Within B3LYP-D3(BJ), HF in the presence of trifluoroacetic acid (TFA) at 150 °C and 15000 Pa (remark: the pressure is the additive's, beside 1,000 Pa of HF) is found to have a helper's saddle-point energy on nitride of -0.45 eV and a co-reactant-assisted TS energy on oxide of 0.26 eV.
HF + O=C(O)C(F)(F)C(F)(F)F (265 °C, 3000 Pa) was studied in PBE-D3 (remark: the pressure is the additive's, beside 1,000 Pa of HF), where its helper's saddle-point energy on nitride equals -0.66 eV, its fractional contribution of the additive to the nitride etch rate equals 0.50, its co-reactant-assisted TS energy on oxide equals 0.04 eV, its log10 of the nitride etch rate in nm/min equals -0.16 and its log₁₀ of the selectivity S for nitride equals 3.07.